Simulation summary

## RbHIBr (Pm)
r2SCAN+rVV10 results
VB1–VB2 splitting: 0.02 eV

## Cs$_{2}$Mg$_{5}$Sn$_{3}$ (I4/mmm)
r2SCAN meta-GGA results
formation energy from the elements: -0.28 eV per atom

## TiPd$_{6}$Al$_{2}$ (C2/m)
r2SCAN meta-GGA results
principal component of the electric field gradient at the titanium site: 1.82 ×10²¹ V/m²
quadrupole asymmetry parameter for titanium: 0.26
absolute value of the nuclear quadrupole coupling constant of titanium: 10.9 MHz
highest Ti NQR frequency: 2.31 MHz
principal component of the electric field gradient at the aluminum site: -0.68 ×10²¹ V/m²
quadrupole asymmetry parameter for aluminum: 0.01

## ScSn (Cmcm)
r2SCAN meta-GGA results
Im ε$_{inter}$ at ħω = 3 eV: 16
Im ε$_{inter}$ at ħω = 5 eV: 11

## BaAg$_{2}$Cl$_{6}$ (Immm)
HSE06 hybrid DFT results
calculated electronic band gap: 0.00 eV

## NbPd6Cu5 (Cmmm)
r2SCAN meta-GGA results
mean imaginary dielectric constant ε₂ due to interband transitions at wavelengths of 800 to 2500 nm: 42

## Na$_{3}$U$_{2}$VSe$_{6}$ (C2/m)
r2SCAN meta-GGA results
U magnetic moment: 2.39 μB
V magnetic moment: 2.51 μB

## Y2CuGe4 (Amm2)
r2SCAN meta-GGA results
d$_{NN}$(Cu–Ge): 2.33 Å
NN Ge–Ge separation: 2.50 Å
d$_{NN}$(Y–Ge): 3.00 Å

## SrNi$_{3}$Au$_{2}$ (P6/mmm)
r2SCAN meta-GGA results
Im ε$_{inter}$ at ħω = 0.5 eV: 65
Im ε$_{inter}$ at ħω = 0.75 eV: 27
Im ε$_{inter}$ at ħω = 1 eV: 27
Im ε$_{inter}$ at ħω = 1.25 eV: 26
Im ε$_{inter}$ at ħω = 1.5 eV: 26
Im ε$_{inter}$ at ħω = 2 eV: 17

## CaCu$_{6}$Zn$_{6}$ (Immm)
r2SCAN meta-GGA results
real part ε$_{1}$ of the complex permittivity for 633 nm light: -20
ε″(633 nm): 11

## Sr$_{2}$Pd$_{4}$Zn$_{5}$ (Fmmm)
r2SCAN meta-GGA results
formation energy from the elements: -0.56 eV per atom

## CaMg$_{14}$CoO$_{16}$ (Pmmm)
r2SCAN meta-GGA results
average spin moment per Co atom including induced moments: 2.94 μB